amorphous SiO$_{2}$ with 4.1×10¹⁴ OH/cm², reaction [C4H10O3P]* + Ru(tmm)(CO)3 → [C4H10O3P]Ru(tmm)(CO)2* + CO (Ru(tmm)(CO)3 = tricarbonyl(trimethylenemethane)ruthenium) at a full inhibitor layer of butylphosphonic acid (bound by BuPO3H2 + OH* → PC4H10O3* + H2O; 3.4 per nm²), less one molecule per cell,, supercell area of 1.45 nm²; rev-vdW-DF2//r2SCAN+rVV10 (remark: not checked against measurements; an unconfirmed saddle; one patch of a glass that a learned potential made; the slab has a lower form); transition-state energy relative to the separated reactants 1.09 eV; E$_{a}$ from the adsorbed state 1.69 eV